Calculated properties

2H-CuYO2 in P6_3/mmc / r²SCAN / frequency of the most intense Raman mode 110 cm⁻¹ / percentage of the total Raman spectral area in the strongest line 40 / scattering efficiency of the strongest Raman-active phonon 75 ×10⁻⁹ per cm per sr / total Raman scattering efficiency 190 ×10⁻⁹ per cm per sr / directionally averaged high-frequency permittivity 4.64
Ba2C4O4N4 in P-1, mobile holes (h⁺) / r2SCAN+SOC (remark: The holes are so heavy that they may hop rather than move in bands, which the calculation assumes) / Seebeck coefficient S at T = 600 K and doping concentration 1e+18 cm⁻³ 798 μV K⁻¹ / Seebeck coefficient S at T = 600 K and doping concentration 1e+19 cm⁻³ 600 μV K⁻¹ / Seebeck coefficient S at T = 600 K and doping concentration 1e+20 cm⁻³ 401 μV K⁻¹ / Seebeck coefficient S at T = 600 K and doping concentration 1e+21 cm⁻³ 202 μV K⁻¹
Mg2ZnTeO6 in R3 / r²SCAN / maximum TSM electromechanical coupling k² 9.3 % / highest transverse thin-film piezoelectric coefficient e31,f 0.87 C/m2 / maximum thin-film energy harvesting figure of merit 8.6 GPa
InYSe2 in R-3m / r2SCAN+rVV10 / cV(298 K) 0.268 J/(g K)